First-principles data

compound & space group & case & theory & remark & result \\
\hline
WV$_2$ & Fd$\bar{3}$m & iron replacing tungsten (Fe$_{W}$), doped with 25% iron & HISS & - & density of states N(E) averaged over approximately E$_F$ ± 0.4 eV 0.382 states/eV per atom; DOS spin polarization near E$_F$ 39.85 %; total spin moment m$_s$ of the cell 3.996 μ_B; highest spin magnetic moment among all atomic sites 3.640 μ_B \\
AlGa$_3$Ir$_4$Ca$_2$ & P$\bar{4}$m2 & neutral calcium vacancy (V$_{Ca}$), 30-atom host supercell & optB88-vdW & - & density of states N(E) averaged over approximately E$_F$ ± 0.4 eV 0.426 states/eV per atom \\
FeHfB$_4$ & Cmmm & gallium replacing boron (Ga$_{B}$) (site 2 of 3), site fraction 1/16 & r2SCAN+SOC & - & density of states N(E) averaged over approximately E$_F$ ± 0.4 eV 0.335 states/eV per atom \\
Zr6IrSn2 & P-62m & - & N12 & - & density of states N(E) averaged over approximately E$_F$ ± 0.4 eV 1.000 states/eV per atom \\
LaIrRhO6 & P312 & - & SOGGA & not the ground state & density of states N(E) averaged over approximately E$_F$ ± 0.4 eV 0.611 states/eV per atom; DOS spin polarization near E$_F$ -11.64 %; highest spin magnetic moment among all atomic sites 0.999 μ_B; LaIr$_2$O$_6$–LaRh$_2$O$_6$ mixing energy (P$\bar{3}$1m endmembers as reference) -16.77 meV atom⁻¹ \\
D022 niobium trialuminide & - & tungsten replacing aluminum (W$_{Al}$) (site 2 of 2), site fraction 1/27 & DFT-r2SCAN & - & density of states N(E) averaged over approximately E$_F$ ± 0.4 eV 0.299 states/eV per atom \\
La4AuAg2In & R-3m & - & DFT-r2SCAN & - & density of states N(E) averaged over approximately E$_F$ ± 0.4 eV 0.868 states/eV per atom \\
CuLaMg$_4$ & P$\bar{6}$2m & silver replacing magnesium (Ag$_{Mg}$) (next to 2 Cu, 2 La and 8 Mg), site fraction 1/24 & DFT-HSE06 & - & density of states N(E) averaged over approximately E$_F$ ± 0.4 eV 0.520 states/eV per atom \\
Si$_2$CGe & Cm & gallium replacing silicon (Ga$_{Si}$) (site 4 of 6), doped with 8.33% gallium & DFT-PBEsol & - & density of states N(E) averaged over approximately E$_F$ ± 0.4 eV 0.146 states/eV per atom \\
Sn$_2$Ir & Fm$\bar{3}$m & - & r2SCAN+D3(BJ)+SOC & - & density of states N(E) averaged over approximately E$_F$ ± 0.4 eV 0.384 states/eV per atom \\
AuRh$_4$La$_2$As$_3$ & P$\bar{4}$m2 & neutral rhodium vacancy (V$_{Rh}$) (site 2 of 3), 30-atom host supercell & DFT-r2SCAN & - & density of states N(E) averaged over approximately E$_F$ ± 0.4 eV 0.542 states/eV per atom \\
CoTa$_4$P & P4/mcc & neutral cobalt vacancy (V$_{Co}$), 24-atom host supercell & DFT-HSE06 & - & density of states N(E) averaged over approximately E$_F$ ± 0.4 eV 0.552 states/eV per atom \\
Ru$_4$PrP$_{12}$ & Im$\bar{3}$ & neutral antisite phosphorus on the ruthenium sublattice (P$_{Ru}$), 34-atom host supercell & PBEsol+SOC & - & density of states N(E) averaged over approximately E$_F$ ± 0.4 eV 0.410 states/eV per atom; total spin moment m$_s$ of the cell 4.707 μ_B; highest spin magnetic moment among all atomic sites 2.006 μ_B; maximum absolute local orbital moment 1.353 μ_B \\
Yb$_2$CN$_2$O$_2$ & P$\bar{3}$m1 & selenium replacing nitrogen (Se$_{N}$), site fraction 1/8 & DFT-r2SCAN & doubtful & density of states N(E) averaged over approximately E$_F$ ± 0.4 eV 3.122 states/eV per atom \\
W2RuNi & P4/mmm & Pd substituting for Ni, 1 in 8 & DFT-PBEsol & - & density of states N(E) averaged over approximately E$_F$ ± 0.4 eV 0.601 states/eV per atom \\
Co2AgS4 & I41/amd & B substituting for S, 1 in 16 & DFT-r2SCAN & - & density of states N(E) averaged over approximately E$_F$ ± 0.4 eV 0.365 states/eV per atom \\
CaPd4Ga2Al & R-3m & neutral Al-on-Ga antisite, 32-atom cell & r2SCAN-L & - & density of states N(E) averaged over approximately E$_F$ ± 0.4 eV 0.338 states/eV per atom \\
MnFe6Ga6 & Immm & neutral Fe vacancy (site 2 of 2), 26-atom cell & r2SCAN+rVV10 & - & density of states N(E) averaged over approximately E$_F$ ± 0.4 eV 0.480 states/eV per atom; DOS spin polarization near E$_F$ -28.28 %; total spin moment m$_s$ of the cell 32.29 μ_B; highest spin magnetic moment among all atomic sites 3.964 μ_B \\
Hf$_4$CN & Cmmm & tantalum replacing hafnium (Ta$_{Hf}$) (next to 2 C and 1 N), site fraction 1/16 & mBEEF & - & density of states N(E) averaged over approximately E$_F$ ± 0.4 eV 0.447 states/eV per atom \\
RuRhCoAl & P3m1 & neutral Al-on-Ru antisite, 36-atom cell & DFT-r2SCAN & - & density of states N(E) averaged over approximately E$_F$ ± 0.4 eV 0.648 states/eV per atom; DOS spin polarization near E$_F$ -21.31 %; highest spin magnetic moment among all atomic sites 2.128 μ_B \\
La2Au2Al & P4/mbm & neutral La vacancy, 30-atom cell & r2SCAN+SOC & - & density of states N(E) averaged over approximately E$_F$ ± 0.4 eV 0.688 states/eV per atom \\
Zn$_6$Ru & Fm$\bar{3}$m & indium replacing zinc (In$_{Zn}$), site fraction 1/24 & DFT-r2SCAN & - & density of states N(E) averaged over approximately E$_F$ ± 0.4 eV 0.349 states/eV per atom \\
Al$_5$Ru$_6$Ta & Cmmm & - & DFT-HSE06 & - & density of states N(E) averaged over approximately E$_F$ ± 0.4 eV 0.486 states/eV per atom \\
Pt$_9$RuMg$_2$ & P4/mmm & neutral magnesium vacancy (V$_{Mg}$), 24-atom host supercell & rev-vdW-DF2 & - & density of states N(E) averaged over approximately E$_F$ ± 0.4 eV 1.030 states/eV per atom \\
AlGa$_3$Pt$_2$Sc$_2$ & Cm & neutral antisite scandium on the platinum sublattice (Sc$_{Pt}$) (next to 1 Al, 5 Ga and 3 Sc), 32-atom host supercell & BEEF-vdW & - & density of states N(E) averaged over approximately E$_F$ ± 0.4 eV 0.466 states/eV per atom \\
ZnCu$_2$GeS$_2$Te$_2$ & Fmm2 & silicon replacing germanium (Si$_{Ge}$), site fraction 1/4 & DFT-PBEsol & - & density of states N(E) averaged over approximately E$_F$ ± 0.4 eV 0.150 states/eV per atom \\
NiRu$_3$ & P$\bar{6}$m2 & - & DFT-PBEsol & - & density of states N(E) averaged over approximately E$_F$ ± 0.4 eV 1.025 states/eV per atom \\
TiTe$_2$ (titanium(IV) telluride) & R$\bar{3}$m & - & DFT (LDA) & - & density of states N(E) averaged over approximately E$_F$ ± 0.4 eV 0.545 states/eV per atom \\
TiW7 & P-4m2 & - & DFT-PBEsol & - & density of states N(E) averaged over approximately E$_F$ ± 0.4 eV 0.652 states/eV per atom \\
CuSrSi$_3$ & I4mm & germanium replacing silicon (Ge$_{Si}$) (5-fold site), site fraction 1/27 & optB88-vdW & - & density of states N(E) averaged over approximately E$_F$ ± 0.4 eV 0.221 states/eV per atom \\
L12 MnNi3 & Pm-3m & Au substituting for Mn, 1 in 8 & DFT-r2SCAN & - & density of states N(E) averaged over approximately E$_F$ ± 0.4 eV 0.731 states/eV per atom; DOS spin polarization near E$_F$ -40.82 %; total spin moment m$_s$ of the cell 41.01 μ_B; highest spin magnetic moment among all atomic sites 3.662 μ_B \\
Sc$_2$SeS & P6$_3$/mmc & - & HSE03 & - & density of states N(E) averaged over approximately E$_F$ ± 0.4 eV 0.332 states/eV per atom \\